[DFT (r2SCAN)] Ga3 O14 Sb1 Si2 Sr3(10-10) (P321), O-terminated, with Sr beneath: O surface-atom displacement along the outward normal, referenced to the slab center = -0.13 Å
[DFT (r2SCAN)] Ge1 Mo1 Zr1(210) (Pnma), Ge-terminated, with Zr beneath: Ge surface-atom displacement along the outward normal, referenced to the slab center = 0.08 Å
[DFT (r2SCAN)] Mg5ZnO6 (C2/m), (10-1) surface, ending in Mg5ZnO6 over Mg5ZnO6: O surface-atom displacement along the outward normal, referenced to the slab center = 0.02 Å, Mg surface-atom displacement along the outward normal, referenced to the slab center = -0.03 Å, Zn surface-atom displacement along the outward normal, referenced to the slab center = -0.02 Å
[DFT (r2SCAN)] Y2MnZnC (P4/mmm), (001) surface, ending in half a plane of MnZn over Y2C: Mn surface-atom displacement along the outward normal, referenced to the slab center = 0.00 Å, Zn surface-atom displacement along the outward normal, referenced to the slab center = 0.02 Å
[DFT (r2SCAN)] Au1 Ba1(101) (Pnma), Ba-terminated, with Au1 Ba1 beneath: Ba surface-atom displacement along the outward normal, referenced to the slab center = -0.14 Å
[DFT (r2SCAN)] Bi3ScO6 (R-3), (10-10) surface, ending in Bi over Bi, O (out of 3 O), O, 2 O (out of 3 O) and BiO: Bi surface-atom displacement along the outward normal, referenced to the slab center = -0.30 Å
[DFT (r2SCAN)] Fe5 Ga2 Si1(101) (I4/mmm), terminated by half a layer of Fe, with half a layer of Si, half a layer of Fe and Ga beneath: Fe surface-atom displacement along the outward normal, referenced to the slab center = -0.32 Å
[DFT (r2SCAN)] C2 Cr3(100) (Cmcm), C2 Cr3-terminated, with C2 Cr3 beneath: Cr surface-atom displacement along the outward normal, referenced to the slab center = -0.05 Å
[DFT (r2SCAN)] Ru1 V2(103) (I4/mmm), Ru1 V2-terminated, with Ru1 V2 beneath: V surface-atom displacement along the outward normal, referenced to the slab center = -0.01 Å, Ru surface-atom displacement along the outward normal, referenced to the slab center = -0.16 Å
[DFT (r2SCAN)] B33 HfPt (Cmcm), (010) surface, ending in Pt over Hf: Pt surface-atom displacement along the outward normal, referenced to the slab center = -0.14 Å
[DFT (r2SCAN)] chalcopyrite BeSiAs2(001), terminated by half a layer of As, with BeSi beneath: As surface-atom displacement along the outward normal, referenced to the slab center = 0.06 Å
[DFT (r2SCAN)] Hf4 Ni1 P1(001) (P4/mcc), terminated by half a layer of NiP, with 4 Hf beneath: Ni surface-atom displacement along the outward normal, referenced to the slab center = -0.14 Å, P surface-atom displacement along the outward normal, referenced to the slab center = -0.26 Å
[DFT (r2SCAN)] F6 In1 Ta1(110) (Fm-3m), terminated by 2 F, with InTaF2 beneath: F surface-atom displacement along the outward normal, referenced to the slab center = -0.22 Å
[DFT (r2SCAN)] B2 Ca2 O5(10-3) (P21/c), terminated by O (out of CaBO4), with CaBO3 (out of CaBO4) and CaBO beneath: O surface-atom displacement along the outward normal, referenced to the slab center = -0.28 Å
[DFT (r2SCAN)] ordered Mg0.5Zn0.5S(010) (Pna21), MgZnS2-terminated, with MgZnS2, pattern: 2 of 2 that end so beneath: S surface-atom displacement along the outward normal, referenced to the slab center = 0.10 Å, Zn surface-atom displacement along the outward normal, referenced to the slab center = -0.44 Å, Mg surface-atom displacement along the outward normal, referenced to the slab center = -0.34 Å
[DFT (r2SCAN)] B2 Fe3(100) (P4/mbm), Fe-terminated, with B beneath: Fe surface-atom displacement along the outward normal, referenced to the slab center = -0.16 Å
[DFT (r2SCAN)] Au1 Ca5 Pd2(110) (I4/mcm), terminated by half a layer of Ca4Pd2, with Pd beneath: Ca surface-atom displacement along the outward normal, referenced to the slab center = -0.26 Å, Pd surface-atom displacement along the outward normal, referenced to the slab center = -0.37 Å
[DFT (r2SCAN)] stillwellite-type BaBPO5(10-10), terminated by half a layer of O, with half a layer of O and BaP beneath: O surface-atom displacement along the outward normal, referenced to the slab center = -0.14 Å
[DFT (r2SCAN)] Sr6Cr2RuO12 (C2/m), (100) surface, ending in half a plane of O over SrO: O surface-atom displacement along the outward normal, referenced to the slab center = -0.22 Å
[DFT (r2SCAN)] H4 Na2 O7 Te2(010) (P-1), H-terminated, with H, O, HO and H beneath: H surface-atom displacement along the outward normal, referenced to the slab center = 0.23 Å
[r2SCAN+U] La1 Mn1 O6 Sb1(0001) (P312), terminated by half a layer of La, with 3 O beneath: La surface-atom displacement along the outward normal, referenced to the slab center = -0.58 Å
[DFT (r2SCAN)] Al2 Ru1(111) (Fddd), Al-terminated, with Al and Ru beneath: Al surface-atom displacement along the outward normal, referenced to the slab center = -0.17 Å
[DFT (r2SCAN)] Cd1 Na1 O4 V1(010) (Cmcm), terminated by 2 O, with Na beneath: O surface-atom displacement along the outward normal, referenced to the slab center = -0.12 Å
[DFT (r2SCAN)] AgSnO(AsO4) (C2/c), (100) surface, ending in O over O and AgSnOAs: O surface-atom displacement along the outward normal, referenced to the slab center = -0.11 Å